First-principles data

Q: What does LC-ωPBE-D3(BJ)/SMD//B3LYP-D4 with no outer waters give for the aqueous equilibrium [Cu(NH2OH)(H2O)5]²⁺ + NH2OH ⇌ [Cu(NH2OH)2(H2O)4]²⁺ + H2O (ligand, in any protonation state: hydroxylamine) (remark: the same calculation in ωB97M-V/SMD missed its lab check; the method's mean absolute error on like measurements is 8.8 log units)?
A: The log10 of the binding constant at 25 °C is 5.0.

Q: What does r²SCAN with HSE06 band edges give for carbon at the oxygen position (C(O)) in α-gallium oxide (remark: the host's gap may be too narrow)?
A: The transition level above valence band (+2/0) is 2.74 eV, the transition level below conduction band (+2/0) is 1.90 eV, the transition level above valence band (0/-1) is 2.82 eV, the transition level below conduction band (0/-1) is 1.82 eV, the transition level above valence band (-1/-2) is 3.99 eV and the transition level below conduction band (-1/-2) is 0.65 eV.

Task: estimate the B2GP-PLYP-D3(BJ)//ωB97X-D3(BJ) result for the gas-phase dissociative ionization e⁻ + In(NEtMe)2 → In(NEtMe)⁺ + NEtMe + 2 e⁻ (remark: not checked against measurements).
Answer: thermochemical threshold energy at 0 K 7.43 eV

Task: estimate the r2SCAN result for oxygen diffusion along the (11-22)[1-100] symmetric tilt grain boundary in hexagonal close-packed ruthenium (remark: this method missed its lab check).
Answer: segregation energy from its most stable site in bulk Ru (negative if bound) -0.67 eV

Q: What does HSE06 at r²SCAN's lattice give for Mg on Si's site next to Si on N's site in β-Si3N4 (space group P63/m) (charge -2, C1 but nearly Cs symmetry, local vibrational mode: the highest of 4 found about its light atoms, mostly of atoms other than the defect's Mg) (remark: further local modes may be missing)?
A: The harmonic wavenumber is 1218 cm-1.

Q: What does r2SCAN give for an O atom (bonded to 3 In; 3.40 Å from the defect) at interstitial H (charge +1; as a hydroxyl; nearest metals Zn at 2.5 Å, Zn at 2.5 Å, In at 2.8 Å, In at 2.8 Å and Ga at 2.9 Å) in low-density a-InGaZnO4 model with ρ = 5.24 g·cm⁻³ (remark: such values missed their lab check; a learned potential made the glass; includes a lasting rearrangement of the glass)?
A: The quadrupole coupling C_Q of ¹⁷O is 3.37 MHz and the field-gradient asymmetry η is 0.06.

Task: estimate the HSE06 result for the complex formed by the aluminum vacancy and hafnium at the aluminum position (V(Al)–Hf(Al)) in wurtzite aluminum nitride (in the energetically most favorable arrangement on its migration route) (remark: a rival form or path lies close; not checked against measurements).
Answer: lowest principal value of the elastic dipole (positive if it expands the crystal) (charge -2, Fermi level at the valence band top) -12.4 eV, middle principal value of the elastic dipole (positive if it expands the crystal) (charge -2, Fermi level at the valence band top) 27.7 eV and highest principal value of the elastic dipole (positive if it expands the crystal) (charge -2, Fermi level at the valence band top) 30.5 eV

Q: What does LAK on r²SCAN geometries give for an O atom (bonded to 2 In, 1 Ga and 1 Zn; 3.15 Å from the defect) at an O vacancy (charge +2; the missing O was bonded to 2 In and 2 Zn; nearest metals In at 2.0 Å, Zn at 2.4 Å, In at 2.7 Å, Zn at 2.8 Å and In at 3.4 Å) in a-InGaZnO (In:Ga:Zn = 4:1:1) (remark: such values missed their lab check; a learned potential made the glass; includes a lasting rearrangement of the glass)?
A: The quadrupole coupling C_Q of ¹⁷O is -1.03 MHz.

Q: What does HSE06 + Boltzmann transport with a constant relaxation time give for orthorhombic NiHfP (space group Pnma, orthorhombic) (DFT-r2SCAN optimised structure, b0 < a0 < c0) (remark: the same calculation in r2SCAN missed its lab check on Hall coefficients for a constant mean free path; a component's sign depends on the scattering that is assumed)?
A: The ordinary weak-field Hall coefficient at 295 K (negative if electron-like) (field along a) is 3.27 ×10⁻¹⁰ m³/C, the ordinary weak-field Hall coefficient at 295 K (negative if electron-like) (field along b) is 0.991 ×10⁻¹⁰ m³/C, the ordinary weak-field Hall coefficient at 295 K (negative if electron-like) (field along c) is 9.46 ×10⁻¹⁰ m³/C and the ordinary weak-field Hall coefficient at 295 K (negative if electron-like) (averaged over directions) is 4.57 ×10⁻¹⁰ m³/C.

Q: What does PBEsol give for perovskite CaTiO3 with 2 Nb for Ti and 1 Ca vacancy in 8 formula units (lowest arrangement found, stress-free, space group P1, pseudocubic axes a ≤ b ≤ c) (remark: not checked against measurements; includes local shifts around the defects)?
A: The mean polar displacement of Ti along a is 0.013 Å, the mean polar displacement of Ti along b is 0.058 Å and the mean polar displacement of Ti along c is 0.094 Å.

Q: What does r²SCAN+rVV10 give for the reaction Mo(PhEt)2 → C16H19Mo* + H* (by C-H scission; Mo(PhEt)2 = bis(ethylbenzene)molybdenum) at a full inhibitor layer of pyridine (bound by pyridine → C5H4N* + ½ H2; 4.6 per nm²), less one molecule per cell, on bare Mo(110) (1.54 nm² cell) (remark: a spectator ligand has slipped on or left its metal)?
A: The Bader charge of the reacting Mo atom at the transition state is 0.49 e, the Bader charge of the reacting C atom at the transition state is -0.29 e and the Bader charge of the reacting H atom at the transition state is -0.14 e.

Q: What does DD-r²SCAN give for S on Ge's site in diamond-cubic Ge (space group Fd-3m) (net spin 1 μB at charge +1 and 0 μB at charge 0) (remark: it has rearranged away from the named sites; such values missed their lab check)?
A: The vertical emission energy if radiative (electron capture at charge +1) is 0.23 eV and the vertical photoionization energy (hole release from charge +1) is 0.48 eV.